Calculated properties

[HSE06] ZnO, vacancy-Cu pair (Va(O)–Cu(Zn)), spin magnetic moments of 1 and 0 μB in charge states 0 and -1, respectively (remark: one charge is never the lowest (negative U); such energies were too low in their lab check): vertical photoionization energy (electron release from charge -1) = 1.63 eV, vertical emission energy if radiative (hole capture at charge -1) = 0.91 eV
[r2SCAN ΔSCF on r2SCAN+rVV10 geometries] clean (110) surface of molybdenum, C atom (in C10H24N3W; bonded to 3 H and C; one of 6 alike) of reacted W(NtBu)2(NMe2)2 (split into C10H24N3W (on Mo) and C2H6N (on Mo)), coverage = 0.65/nm2 (remark: not checked against measurements; other products may be lower; the hole is probably overscreened in this small cell; a charge-transfer final state, so the main line may lie higher): core-level C 1s binding-energy shift (relative to C bonded to 3 H and C in gaseous W(NtBu)2(NMe2)2, after adding the adsorbate-free surface's work function) = 0.21 eV, final-state (screening) part of the C 1s shift (relative to C bonded to 3 H and C in gaseous W(NtBu)2(NMe2)2, after adding the adsorbate-free surface's work function) = -1.58 eV
[r²SCAN] amorphous ternary oxide containing gallium and zinc in a mole ratio of 1 to 1, O atom (bonded to 2 Ga and 1 Zn; 2.92 Å from the defect) at an O vacancy holding one H (charge +1; as H on metal; the missing O was bonded to 2 Ga and 1 Zn; nearest metals Ga at 1.8 Å, Zn at 2.0 Å, Ga at 2.8 Å, Ga at 3.5 Å and Ga at 3.6 Å) (remark: not checked against measurements; a learned potential made the glass; without the cell's charged background, about 0.2 eV higher per unit of positive charge; with the core hole its sign may differ): initial-state O 1s binding-energy shift (relative to its element's mean in the defect-free film) = 0.18 eV, initial-state O 1s binding-energy shift (relative to the same atom without the defect) = 0.07 eV
[PBE0-D3(BJ)/SMD//B3LYP-D4] attack by H2O2, with retention of its O–O bond, that ruptures the Al–O bond of an AlCl2(H2O)-OAl(OH)2(H2O) cluster representing Al2O3 in aqueous medium, alternative path (not the lowest found) with the incoming ligand adding to the metal first, 3 extra explicit waters, 1 M etchant (remark: this method missed its lab check; the metal has fewer neighbors than in many solids, so may react far more easily than its film; the metal may hold too few waters; ωB97M-V's barriers on metals are below measured ones; forms with a further bridge, which can be much lower, were left out): Gibbs energy barrier at 25 °C (largest rise from the reactants or any minimum reached first) = 53.1 kJ/mol
[PW6B95-D3(BJ)//ωB97X-D3(BJ)] ligand redistribution SnH(CH3)3(g) + BH3(g) → SnH2(CH3)2(g) + BH2CH3(g) (remark: not checked against measurements): activation enthalpy at 298 K (from separated reactants, singlet path) = 15.9 kJ/mol
[rev-vdW-DF2] Ti(N(CH3)2)4* -> Ti(N(CH3)2)3* + N(CH3)2* on Si-terminated C54-TiSi2(111) with 5.5×10¹⁴ I cm⁻² preadsorbed, lateral cell area: 1.82 nm² (remark: this method missed its lab check on clean surfaces' barriers; the barrier may be too high, as the path starts above the reactants' lowest state; the layer rearranges into a higher form than its reference, and a lower one may exist; the clean surface was searched harder than the layer; it binds differently on the clean surface): energy of the transition state less that on the clean surface, both relative to the gas = 1.22 eV
[ωB97M-V//r2SCAN+rVV10] Cl2 on amorphous Al2O3 with fluorine at 7.2 per nm², non-dissociative adsorption, θ = 0.90 nm⁻² (remark: not checked against measurements; one small patch, and a learned potential made the glass; the surface is metastable, as it has a lower form): adsorption energy (negative if bound) = -0.51 eV
[transition-state theory on r2SCAN on r2SCAN+rVV10 geometries] As2Se3 glass, one NH3 molecule (remark: not checked against measurements; a learned potential made the glass; uncertain by an order of magnitude or more; a real film may be far more permeable; in some cells one of the path's saddles is unconfirmed, so the barrier may be too low, or a lower path may be missing): log10 of the permeability in mol/(m s Pa) (dilute gas, 200 °C, median over 5 cells) = -22.8, log10 of the permeability in mol/(m s Pa) (dilute gas, 400 °C, median over 5 cells) = -20.4
[transition-state theory with Eckart tunneling on ωB97M-V//ωB97X-D3(BJ)] gas-phase ligand exchange Rh(EtCp)(chd) + Al(CH3)3 → Rh(CH3)(chd) + Al(EtCp)(CH3)2, chd: 1,3-cyclohexadiene (remark: not checked against measurements; in ωB97M-V at 300 °C it's limited by the products' separation, so only an upper bound): log10 of the reaction probability per collision (100 °C, high-pressure limit) = -24.7, log10 of the reaction probability per collision (200 °C, high-pressure limit) = -19.1, log10 of the reaction probability per collision (300 °C, high-pressure limit) = -15.5, log10 of the reaction probability per collision (400 °C, high-pressure limit) = -12.9
[BEEF-vdW on rev-vdW-DF2 geometries] pristine (10-10) face of AlN, ordered monolayer of the carboxylic acid C7H5F9O2 (R-COOH → RCOO* + H*, R = 1H,1H,2H,2H-perfluorohexyl, H* on a surface anion) (remark: not checked against measurements; a small difference, which magnifies errors): reaction energy per added molecule (on going from 2.16 to 2.59 per nm², negative if favourable) = -4.6 eV, reaction energy per added molecule (on going from 2.59 to 3.24 per nm², negative if favourable) = -5.3 eV
[HSE06 on r2SCAN geometries] amorphous InGaZnO4 of low density (5.24 g/cm³), O atom (bonded to 2 In and 1 Ga; 3.35 Å from the defect) at an O vacancy holding two H (charge 0; as two H on metals; the missing O was bonded to 1 In, 1 Ga and 1 Zn; nearest metals Ga at 1.7 Å, Zn at 2.0 Å, In at 2.6 Å, Zn at 3.0 Å and In at 3.6 Å) (remark: such values missed their lab check; a learned potential made the glass; includes a lasting rearrangement of the glass): quadrupole coupling C_Q of ¹⁷O = 4.73 MHz
[PBEsol] a-SiO2 surface at a coverage of 4.1 OH/nm², band of the antisymmetric deformation of CH3 bonded to N (2 modes per cell) at the reacting site after the step O-H* + (O)2Hf(NEtMe)2* → (O)3Hf(NEtMe)* + HNEtMe (earlier: Hf(NEtMe)4 binds at O-H and loses NEtMe as HNEtMe, then the grafted group loses NEtMe as HNEtMe to another O-H), A_cell = 1.5 nm² (remark: not checked against measurements; one small patch, and a learned potential made the glass; the product may have lower forms; rough, from few k-points): infrared intensity (per cell, summed over both in-plane directions) = 18 km/mol
[HSE06] GaN, Mn-B pair (Mn(Ga)–B(Ga)), charge +1, spin 3/2, about C1 symmetry, nucleus: Ga with 4 N at 1.93 to 2.01 Å, 3.24 Å from the atom with the most spin (remark: the isotropic part lacks core polarization): principal ⁶⁹Ga hyperfine value (smallest in size) = 20.0 MHz, principal ⁶⁹Ga hyperfine value (middle in size) = 20.2 MHz, principal ⁶⁹Ga hyperfine value (largest in size) = 24.6 MHz
[ωB97M-V/SMD//B3LYP-D4 with no outer waters] aqueous [Ni(NH3)(H2O)5]³⁺ ion, octahedrally coordinated, doublet spin state: Wiberg bond order from Ni to ammonia = 0.59, lowest Wiberg bond order from Ni to water = 0.25, highest Wiberg bond order from Ni to water = 0.30
[r²SCAN] amorphous In-Zn oxide (In:Zn = 2:1), In atom (bonded to 6 O; 2.56 Å from the defect) at interstitial H (charge -1; as a hydroxyl; nearest metals Zn at 2.5 Å, In at 2.6 Å, In at 2.6 Å, Zn at 2.7 Å and In at 2.9 Å) (remark: not checked against measurements; a learned potential made the glass; it may ionize in a larger cell; metals trap two of the electrons, and in HSE06 such forms are almost never as stable as charge +1; includes a lasting rearrangement of the glass; without the cell's charged background, about 0.2 eV higher per unit of positive charge; with the core hole its sign may differ): initial-state In 1s binding-energy shift (relative to its element's mean in the defect-free film) = -0.07 eV, initial-state In 1s binding-energy shift (relative to the same atom without the defect) = 0.31 eV
[ωB97M-V//ωB97X-D3(BJ)] gas-phase dissociation CrCp(OH)⁺ → CrCp⁺ + OH (remark: not checked against measurements): dissociation energy at 0 K = 4.15 eV
[HSE06 at r2SCAN's lattice] cubic Y2O3, vacancy-Si pair (Va(O)–Si(Y)), defect charge +1, C1 point symmetry: mean distance from Si to 3 O neighbours (for the defect's Si) = 1.730 Å
[ωB97M-V//r2SCAN+rVV10] trifluoroacetylacetone (enol) adsorbed on bare monoclinic ZrO2(-111), coverage 0.75 per nm², reacted: split into C5H4O2F3 (on Zr) and H (on O), 1 O-H bond opened (remark: not checked against measurements; other products may be lower): reactive adsorption energy from the gas (negative if exothermic) = -3.08 eV
[optB88-vdW//rev-vdW-DF2] CHCHCCH* + O* → CHCCHC* + OH* step on the (100) surface of Rh (remark: not checked against measurements): reaction energy (each species adsorbed separately) = 0.14 eV
[ωB97X-D3(BJ)] the gas-phase protolysis SiF4 + HBr → SiBrF3 + HF: Si-Br distance (new bond in the first product) = 2.16 Å, Si-Br Mayer bond order (new bond in the first product) = 1.27, Hirshfeld charge on the Si in the first product = 0.56 e, H-F distance (new bond in the second product) = 0.93 Å, H-F Mayer bond order (new bond in the second product) = 0.97
[HISS + one-dimensional multiphonon theory with HSE06 coupling] rutile TiO2 (P42/mnm), Au incorporated on the Ti sublattice, spin magnetic moments of 0 and 1 μB in charge states -1 and -2, respectively (remark: depends on the cell's size; a lower state was found; from an extrapolated curve; such values missed their lab check badly, and real capture can be far faster): direct multiphonon capture cross-section at 300 K (electron capture at charge -1) = 9.7e-15 cm²
[HISS] V_O–H pair near the amorphous SiO2/β-Ga2O3(-201) heterointerface, interface 1, 1.0 Å deep in β-Ga2O3 (remark: one site in one model; one charge is only metastable; the passivant doesn't stay bonded at the defect; its depth differs with its charge; the same calculation in HSE06 missed its lab check): transition level above valence band of β-Ga2O3 (+1/0) = 5.70 eV, transition level above valence band of β-Ga2O3 (+1/-1) = 5.38 eV
[r2SCAN+rVV10 on r2SCAN geometries] Si0.5Ge0.5(100)-(2×1), with one H on each dimer atom, then modified (added O: 19.6 per nm²), recoil ejection of H from the surface, kick along the outward normal to the H atom, which has 1 H-O bond to the surface and lies 0.63 Å below the highest atom, 1.22 nm² cell at 0 K (remark: not checked against measurements): frozen-atom removal energy (to take neutral H far away with every atom frozen) = 5.23 eV
[HSE06] interstitial H near the interface of amorphous HfO2 on amorphous SiO2, 3.4 Å into the amorphous SiO2 from interface 1, bonded to 1 O at charge +1, bonded to 1 Si at charge -1 (remark: one site in one model; shallow levels aren't counted): stable charge with the Fermi level at the VBM of amorphous HfO2 = 1 e, stable charge with the Fermi level at the CBM of amorphous HfO2 = -1 e